{"formula": "zincblende gallium monophosphide", "case": "calcium at the gallium position (Ca_Ga)", "xc": "HSE", "remark": "a charge may not be stable; not checked against measurements", "PL FWHM (300 K, electron capture, initial charge 0) [eV]": 0.32}
{"formula": "Al2SbAs", "sg": "No. 115", "case": "bismuth dopant on an aluminum site, ordered phase of the alloy", "xc": "DD-RSH-CAM", "PL FWHM (300 K, electron capture, initial charge +1) [eV]": 0.21}
{"formula": "HfZrO4", "sg": "P-1", "case": "Ag on Zr's site, an ordered alloy", "xc": "DD-RSH-CAM", "emission FWHM at room temperature for hole capture in charge state -3 [eV]": 0.70}
{"formula": "cubic zinc monosulfide", "case": "tungsten at the zinc position (W_Zn)", "xc": "HSE", "PL FWHM (300 K, electron capture, initial charge +2) [eV]": 0.30}
{"formula": "hexagonal germanium(IV) oxide", "case": "lithium at the germanium position (Li_Ge)", "xc": "HSE", "remark": "a charge may not be stable", "PL FWHM (300 K, electron capture, initial charge 0) [eV]": 0.76}
{"formula": "MgZnSe2", "sg": "P-4m2", "case": "interstitial Ru, an ordered alloy", "xc": "HSE", "remark": "a lower state may be missing; this method missed its lab check on levels", "PL FWHM (300 K, electron capture, initial charge +2) [eV]": 0.41}
{"formula": "AlGa₃P₄", "sg": "P4̄3m", "case": "manganese at the aluminum position (Mn_Al), ordered alloy", "xc": "HSE", "remark": "this method missed its lab check on levels", "PL FWHM (300 K, electron capture, initial charge 0) [eV]": 0.26}
{"formula": "AlInP₂", "sg": "P4̄m2", "case": "antimony at the indium position (Sb_In)", "xc": "DD-RSH-CAM", "PL FWHM (300 K, electron capture, initial charge +2) [eV]": 0.31}
{"formula": "cubic strontium titanium trioxide", "sg": "Pm3̄m", "case": "palladium interstitial (Pdᵢ)", "xc": "DD-RSH-CAM", "remark": "a lower state may be missing; this method missed its lab check on levels", "emission FWHM at room temperature for hole capture in charge state +1 [eV]": 0.76}
{"formula": "luzonite Ga3AlAs4", "sg": "P-43m", "case": "Na on Ga's site, an ordered alloy", "xc": "HSE", "PL FWHM (300 K, electron capture, initial charge -1) [eV]": 0.26}
{"formula": "AlSb", "sg": "F-43m", "case": "Pt on Al's site", "xc": "DD-RSH-CAM", "PL FWHM (300 K, electron capture, initial charge 0) [eV]": 0.24}
{"formula": "GeAsSe", "sg": "Pnna", "case": "bismuth at the selenium position (Bi_Se)", "xc": "DD-RSH-CAM", "remark": "this method missed its lab check on levels", "emission FWHM at room temperature for hole capture in charge state -1 [eV]": 0.21}
{"formula": "LiNbO3-type lithium metatantalate", "case": "rhenium at the tantalum position (Re_Ta)", "xc": "HSE", "emission FWHM at room temperature for hole capture in charge state +1 [eV]": 0.74}
{"formula": "Zn₇MgSe₈", "sg": "F4̄3m", "case": "carbon interstitial (Cᵢ), ordered alloy", "xc": "DD-RSH-CAM", "remark": "a lower state may be missing; this method missed its lab check on levels", "PL FWHM (300 K, electron capture, initial charge +1) [eV]": 0.45}
{"formula": "GaAl7N8", "sg": "Cm", "case": "Re on Ga's site, an ordered alloy", "xc": "DD-RSH-CAM", "PL FWHM (300 K, electron capture, initial charge +2) [eV]": 0.63}
{"formula": "Al₄Sb₃As", "sg": "P4̄3m", "case": "manganese at the aluminum position (Mn_Al), ordered alloy", "xc": "HSE", "remark": "not converged with the cell's size; this method missed its lab check on levels", "PL FWHM (300 K, electron capture, initial charge 0) [eV]": 0.22}